ZnGa2SeSTe2 in P1 by r2SCAN+D3(BJ)-ATM (remark: doubtful: it includes the strain energy of another functional's geometry) -> enthalpy of mixing ΔH<sub>mix</sub> from the P1 end members ZnGa<sub>2</sub>S<sub>2</sub>Te<sub>2</sub> and ZnGa<sub>2</sub>Se<sub>2</sub>Te<sub>2</sub> 1.142 meV per atom